crystal	symmetry	method	remark	ΔE$_{mix}$ vs. Cmcm Au$_{3}$Sn and Cmcm Ag$_{3}$Sn [meV/atom]
AgAu$_{2}$Sn	Cmc2$_{1}$	r2SCAN+SOC	doubtful: it includes the strain energy of another functional's geometry	-11.01